Simulation summary

A surface Ir atom (bonded to H and 9 Ir; 0.1 Å above the adsorbate-free surface's top heavy atom) beside intact adsorbed GaMe3 on bare Ir(111) (coverage 0.98 per nm²) was studied in r2SCAN+rVV10 (remark: at best metastable, as a reacted form is lower), where its Ir-H bond distance equals 1.97 angstrom, its lower end of the Ir–Ir bond-length range equals 2.71 angstrom and its largest bond length d(Ir–Ir) equals 2.74 angstrom.